We ran scalar-relativistic r²SCAN on the Ar + W system (two neutral atoms in free space) (lowest-lying state found, measured from the free-atom dissociation limit) (remark: not checked against measurements; lacks spin-orbit coupling, which matters here) and found that its interaction energy (1 Å apart) is 142.5 eV, its interaction energy (1.1 Å apart) is 93.05 eV, its interaction energy (1.2 Å apart) is 62.05 eV, its interaction energy (1.3 Å apart) is 41.72 eV, its interaction energy (1.4 Å apart) is 28.01 eV and its interaction energy (1.5 Å apart) is 18.84 eV.
When an isolated pair of neutral He and Na atoms (lowest electronic state found, relative to the separate atoms) is calculated with scalar-relativistic r²SCAN (remark: not checked against measurements), the interaction energy (0.05 Å apart) is 4641.1 eV, the interaction energy (0.07 Å apart) is 2991.7 eV, the interaction energy (0.1 Å apart) is 1814.7 eV, the interaction energy (0.125 Å apart) is 1291.0 eV, the interaction energy (0.15 Å apart) is 955.9 eV and the interaction energy (0.2 Å apart) is 565.6 eV.
When the Cs + Ta system (two neutral atoms in free space) (lowest-lying state found, measured from the free-atom dissociation limit) is calculated with scalar-relativistic ωB97M-V (remark: not checked against measurements), the interaction energy (0.4 Å apart) is 8527.9 eV, the interaction energy (0.45 Å apart) is 5894.0 eV, the interaction energy (0.5 Å apart) is 4213.2 eV, the interaction energy (0.6 Å apart) is 2312.2 eV, the interaction energy (0.7 Å apart) is 1328.0 eV and the interaction energy (0.8 Å apart) is 790.4 eV.
We ran scalar-relativistic MP2 on an isolated pair of neutral Zr and I atoms (lowest electronic state found, relative to the separate atoms) (remark: not checked against measurements; less sure, as one determinant describes the pair poorly) and found that its interaction energy (1.3 Å apart) is 84.36 eV, its interaction energy (2 Å apart) is 2.173 eV, its interaction energy (2.2 Å apart) is -1.439 eV and its interaction energy (2.4 Å apart) is -3.040 eV.
When the S + Cl system (two neutral atoms in free space) (lowest-lying state found, measured from the free-atom dissociation limit) is calculated with scalar-relativistic LDA (remark: not checked against measurements), the interaction energy (0.45 Å apart) is 897.8 eV, the interaction energy (0.5 Å apart) is 668.2 eV, the interaction energy (0.6 Å apart) is 398.5 eV, the interaction energy (0.7 Å apart) is 256.8 eV, the interaction energy (0.8 Å apart) is 172.2 eV and the interaction energy (0.9 Å apart) is 114.3 eV.
We ran scalar-relativistic Hartree-Fock on an isolated pair of neutral Zr and Au atoms (lowest electronic state found, relative to the separate atoms) (remark: not checked against measurements) and found that its interaction energy (1.4 Å apart) is 43.21 eV, its interaction energy (1.5 Å apart) is 28.36 eV, its interaction energy (1.6 Å apart) is 18.75 eV, its interaction energy (1.8 Å apart) is 8.145 eV, its interaction energy (2 Å apart) is 3.017 eV and its interaction energy (2.2 Å apart) is 0.404 eV.
When an isolated pair of neutral Li and Rh atoms (lowest electronic state found, relative to the separate atoms) is calculated with scalar-relativistic Hartree-Fock (remark: not checked against measurements), the interaction energy (0.8 Å apart) is 62.57 eV, the interaction energy (0.9 Å apart) is 38.85 eV, the interaction energy (1 Å apart) is 24.48 eV, the interaction energy (1.1 Å apart) is 15.93 eV, the interaction energy (1.2 Å apart) is 10.71 eV and the interaction energy (1.3 Å apart) is 7.420 eV.
When a pair of neutral Cl atoms in vacuum (lowest-lying state found, measured from the free-atom dissociation limit) is calculated with scalar-relativistic ωB97M-V (remark: not checked against measurements), the interaction energy (1 Å apart) is 77.46 eV, the interaction energy (1.1 Å apart) is 47.14 eV, the interaction energy (1.2 Å apart) is 27.85 eV, the interaction energy (1.3 Å apart) is 15.70 eV, the interaction energy (1.4 Å apart) is 8.103 eV and the interaction energy (1.5 Å apart) is 3.388 eV.
When a pair of neutral P atoms in vacuum (lowest-lying state found, measured from the free-atom dissociation limit) is calculated with scalar-relativistic CCSD(T) (remark: not checked against measurements), the interaction energy (0.9 Å apart) is 91.89 eV, the interaction energy (1 Å apart) is 61.75 eV, the interaction energy (1.1 Å apart) is 39.94 eV, the interaction energy (1.2 Å apart) is 24.00 eV, the interaction energy (1.3 Å apart) is 12.84 eV and the interaction energy (1.4 Å apart) is 5.399 eV.
When the Fe + Sn system (two neutral atoms in free space) (lowest-lying state found, measured from the free-atom dissociation limit) is calculated with scalar-relativistic r²SCAN (remark: not checked against measurements), the interaction energy (1.3 Å apart) is 41.87 eV, the interaction energy (1.4 Å apart) is 26.65 eV, the interaction energy (1.5 Å apart) is 16.66 eV, the interaction energy (1.6 Å apart) is 10.24 eV, the interaction energy (1.8 Å apart) is 2.902 eV and the interaction energy (2 Å apart) is -0.454 eV.
When the H + Re system (two neutral atoms in free space) (lowest-lying state found, measured from the free-atom dissociation limit) is calculated with scalar-relativistic LDA (remark: not checked against measurements), the interaction energy (0.07 Å apart) is 8175.1 eV, the interaction energy (0.1 Å apart) is 4657.2 eV, the interaction energy (0.125 Å apart) is 3190.0 eV, the interaction energy (0.15 Å apart) is 2286.0 eV, the interaction energy (0.2 Å apart) is 1272.0 eV and the interaction energy (0.25 Å apart) is 771.9 eV.
When the Te + Ta system (two neutral atoms in free space) (lowest-lying state found, measured from the free-atom dissociation limit) is calculated with scalar-relativistic PBE0 (remark: not checked against measurements), the interaction energy (0.4 Å apart) is 8273.2 eV, the interaction energy (0.45 Å apart) is 5704.4 eV, the interaction energy (0.5 Å apart) is 4062.0 eV, the interaction energy (0.6 Å apart) is 2212.1 eV, the interaction energy (0.7 Å apart) is 1264.1 eV and the interaction energy (0.8 Å apart) is 745.3 eV.